{"compound": "LaIn2N3", "space_group": "P-3m1", "system": "on the lattice of LaSc2N3", "method": "HSE06", "theoretical bandgap [eV]": 1.45}
{"compound": "BaCd2CSe", "space_group": "P3m1", "system": "+2% biaxial strain in the (0001) plane", "method": "PET-MAD-S 1.6+D3(BJ) (machine-learned potential)", "atomic volume [Å³ per atom]": 23.9}